Calculated properties

amorphous InGaZnO4, Ga atom (neighbours O at 1.89, 1.97, 1.98 and 2.04 Å; H at 1.57 Å; nearest metal Zn at 2.67 Å; 1.57 Å from the defect) at interstitial H (charge -1; as H on metal; nearest metals Ga at 1.6 Å, In at 2.5 Å, In at 2.8 Å, In at 3.1 Å and Ga at 3.2 Å) by DFT-r2SCAN (remark: not checked against measurements; a learned potential made the glass; usually not the lowest form at this charge; without the cell's charged background, about 0.2 eV higher per unit of positive charge; with the core hole its sign may differ) → initial-state chemical shift of the Ga 1s binding energy from its mean in the defect-free film -0.13 eV, initial-state contribution to the Ga 1s binding energy shift, referenced to the same atom with no defect present -0.25 eV
Si(100)-2×1:H, with a single H on every dimer atom, reaction Si-H* + HfCp2Cl2 → Si-Cl* + HfH(C5H5)2Cl (HfCp2Cl2 = dichlorobis(cyclopentadienyl)hafnium), in-plane cell area 1.18 nm² by optB88-vdW//r2SCAN+rVV10 (remark: not checked against measurements) → ΔE_rxn (separated reactants → adsorbed products) 0.10 eV, ΔE, separated reactants → separated products 0.73 eV, by-product desorption energy 0.63 eV
α-cristobalite SiO2(101) with 4.9 single silanols per nm², band of the O-H stretch of OH bonded to Si (the higher in wavenumber of 2 such; one mode per cell) at the reacting site after the step O-Hf(C5H5)(NMe2)2* → O-HfH(C5H5)(NMe2)* + MeN=CH2 (earlier: HfCp(NMe2)3 binds at O-H and loses NMe2 as HNMe2), 1.6 nm² cell by rev-vdW-DF2 (remark: such values missed their lab check in r2SCAN+rVV10; the product may have lower forms) → harmonic wavenumber 3419 cm^-1
a free-standing (001) film of 6 cation layers cut from brookite (Pbca) TiO2, indexed on a 9.2 × 5.4 × 5.1 Å cell, bare by r2SCAN+rVV10 (remark: not checked against measurements) → vertical distance from cation layer 1 to cation layer 2, counted from the surface and averaged over the upper and lower faces 2.794 Å, vertical distance from cation layer 2 to cation layer 3, counted from the surface and averaged over the upper and lower faces 2.548 Å, vertical distance from cation layer 3 to cation layer 4, counted from the surface and averaged over the upper and lower faces 2.556 Å
surface reaction Al(N(CH3)2)Br2(ads) → Al(N(CH3)2)Br(ads) + Br(ads) on aluminum-terminated Al3Ta(110) by harmonic transition-state theory on RPBE//rev-vdW-DF2 → decadic logarithm of the forward rate coefficient in s⁻¹ at 200 °C 8.0, decadic logarithm of the forward rate coefficient in s⁻¹ at 300 °C 8.8, decadic logarithm of the forward rate coefficient in s⁻¹ at 400 °C 9.4, base-10 logarithm of the per-site reverse rate constant in s⁻¹ at 300 °C and unit coverages 10.3, log₁₀ of the surface reaction probability per collision from the gas phase at 300 °C 0.0
Al4Ca in I4/mmm, interstitial C by LAK + defect scattering theory (remark: not checked against measurements; may depend on the cell's size) → orientationally averaged specific residual resistivity (dilute limit) 58.5 μΩ cm per at.%
pristine rhodium (111) substrate, surface Rh atom (bonded to 9 Rh, and to O and Ru of the adsorbate; 0.1 Å above the adsorbate-free surface's top heavy atom) beside reacted RuO4 (split into O3Ru (on Rh) and O (on Rh)), surface coverage 1.01 nm⁻² by r2SCAN on r2SCAN+rVV10 geometries (remark: other products may be lower) → initial-state Bader charge of Rh (no core hole) 0.18 e, final-state Bader charge of Rh, including the core-hole charge 0.04 e
beta-Si3N4, Ge(Si)–H(i) complex, minimum-energy configuration at every charge state by DFT-r2SCAN (remark: not checked against measurements) → minimum principal component of the elastic dipole tensor, charge state -1, Fermi level at the valence band maximum (positive for expansion) 2.4 eV, median eigenvalue of Pij for q = -1 and EF = Ev (positive = lattice expansion) 5.9 eV, largest principal value of the elastic dipole tensor in charge state -1 with the Fermi level at the VBM (positive for lattice expansion) 19.5 eV
gaseous InMe2F, name: fluorodimethylindium by ωB97M-V without VV10//ωB97X-D3(BJ) → magnitude of the dipole moment 3.72 D
amorphous In2O3, O atom (bonded to 3 In; 2.86 Å from the defect) at interstitial H (charge -1; as a hydroxyl; nearest metals In at 2.6 Å, In at 2.6 Å, In at 2.8 Å, In at 2.9 Å and In at 3.0 Å) by HSE06 on r2SCAN geometries (remark: such values missed their lab check; a learned potential made the glass; it may ionize in a larger cell; metals trap two of the electrons, and in HSE06 such forms are almost never as stable as charge +1; includes a lasting rearrangement of the glass) → ¹⁷O quadrupole coupling C_Q (eQV_zz/h) 6.17 MHz
the gas-phase dissociative electron attachment e⁻ + HfCl3(StBu) → HfCl2(StBu)⁻ + Cl by PBE0-D3(BJ)//ωB97X-D3(BJ) (remark: not checked against measurements; a ground state's spin is unsure) → thermochemical threshold Eth(0 K) 4.22 eV
F atom loss from gas-phase TaF3(NH2)⁻ to give TaF2(NH2)⁻ by ωB97M-V//ωB97X-D3(BJ) (remark: not checked against measurements) → dissociation energy at 0 K 6.68 eV
one Pb atom on free-standing monolayer h-BN with a single N vacancy, where it lands from above, in a periodic sheet of 71 atoms by HSE06+rVV10 on r2SCAN+rVV10 geometries → HOMO level, with the atom-side vacuum level as zero -4.81 eV, lowest unoccupied level relative to vacuum on the atom side -3.17 eV
wurtzite InN in P63mc, As on In's site by DD-RSH-CAM (remark: a further charge may be stable; this method missed its lab check) → highest stable defect charge state 2 e, lowest thermodynamically stable charge state 0.00 e
Ir(c-CCH2CH2CHCHCH2CH2CH)* → Ir* + c-CCH2CH2CHCHCH2CH2CH* on Ir(111) by harmonic transition-state theory on RPBE//rev-vdW-DF2 (remark: the barrier may be too low, as DFT didn't follow the whole path; a much lower path may exist; DFT didn't follow the whole path) → decadic logarithm of the forward rate coefficient in s⁻¹ at 200 °C -6.8, decadic logarithm of the forward rate coefficient in s⁻¹ at 300 °C -3.2, decadic logarithm of the forward rate coefficient in s⁻¹ at 400 °C -0.7, base-10 logarithm of the per-site reverse rate constant in s⁻¹ at 300 °C and unit coverages 10.0
dissociation of adsorbed SiCl2CH3 into adsorbed CH3 and SiCl2 on Si-terminated C49 TiSi2(021) (lattice parameters a < c < b) by r2SCAN+rVV10//rev-vdW-DF2 (remark: the same calculation in rev-vdW-DF2 missed its lab check) → energy barrier for the surface reaction from the adsorbed initial state 1.42 eV
SiO2/GaN(1-100) interface, N atom (bonded to 1 H at 1.02 Å and 3 Ga at 1.95 to 1.96 Å; 0.7 Å into the GaN from the interface) in a stack by r2SCAN ΔSCF on HSE06 geometries (remark: atoms' shifts narrowly missed their lab check; one small model of the interface) → N 1s core-level shift with respect to the mean binding energy in the GaN interior 1.07 eV
PhSH adsorbed on bare W(110), 0.88 intact molecules per nm² by r2SCAN+rVV10 (remark: at best metastable, as a reacted form is lower in r2SCAN+rVV10) → shortest bond from adsorbate C to surface W 2.18 Å, shortest bond from adsorbate S to surface W 2.41 Å, largest Δd(C-C) on adsorption 0.087 Å, maximum adsorption-induced S–H bond length change 0.047 Å, maximum adsorption-induced C–H bond length change 0.024 Å
gas-phase dissociation HfMe(NMe2)2⁻ → HfMe(NMe2)⁻ + NMe2 by ωB97M-V//ωB97X-D3(BJ) (remark: not checked against measurements) → dissociation energy at 0 K 3.85 eV
Cu(111) (A1)/IrAl(110) (CsCl prototype) heterojunction, bottom-to-top order, 12:5 surface-cell match, maximum strain 1.7%, 5° twist between close-packed rows of successive crystals by r2SCAN + Landauer transport (remark: this method missed its lab check on sharp joins of pure metals; an idealized interface) → areal resistance 5.20 fΩ m², mean electron reflection probability for incidence from the lower Cu 87.7 %, mean R for electrons entering the interface from the upper IrAl 55.2 %, conductance per area from the Landauer formula 0.1375 ×10¹⁵ S/m²
a-Al2O3 (7.2 OH/nm²), reaction O-H* + MoO2Br2 → O-MoO2Br* + HBr, in-plane cell area 1.11 nm² by r2SCAN+rVV10 (remark: one patch of a glass that a learned potential made; other bonds change too; the slab has a lower form) → H–Br separation at the saddle point for the bond that forms 1.72 Å, Mo–O separation at the saddle point for the bond that forms 1.90 Å, dTS(O–H) of the bond cleaved in the reaction 1.20 Å, dTS(Mo–Br) of the bond cleaved in the reaction 3.45 Å, TS imaginary frequency (lower bound) 439 cm^-1, zero-point energy correction to the transition-state energy relative to the separated reactants -0.08 eV
amorphous In-Ga-Zn oxide (In:Ga:Zn = 2:2:1), In atom (bonded to 5 O at 2.06 to 2.18 Å), defect-free, quenched sample 2 by HSE06 on r2SCAN geometries (remark: such values missed their lab check, which had only other elements; a learned potential made the glass; the sign means little, as η is near 1) → QCC C_Q for In-115 198 MHz
the aqueous cleavage of the Si-Cl bond of SiCl(OH)2-Cl by OH⁻, 3 further explicit waters, etchant at 1 mol/L, direct path with no adduct by ωB97M-V/SMD//B3LYP-D4 (remark: this method missed its lab check) → reactant complex (RC) electronic energy relative to infinitely separated reactants -116.7 kJ mol⁻¹, electronic energy of the transition state relative to the separated reactants (Si-O forms, Si-Cl breaks and 3 H transfers) -67.3 kJ/mol, Eel(product complex) − Eel(separated reactants) -201.6 kJ mol⁻¹
amorphous gallium zinc oxide with an atomic Ga:Zn ratio of 1:1, O atom (of a hydroxyl; neighbours Ga at 1.83 Å (which has 4 O), Zn at 2.00 Å (4 O); H at 1.035 Å; 1.04 Å from the defect) at interstitial H (charge +1; as a hydroxyl; nearest metals Ga at 2.3 Å, Zn at 2.3 Å, Ga at 2.4 Å, Ga at 2.6 Å and Zn at 2.8 Å) by DFT-r2SCAN (remark: such values missed their lab check; a learned potential made the glass) → ¹⁷O quadrupole coupling C_Q (eQV_zz/h) 4.23 MHz, quadrupole asymmetry parameter η 0.65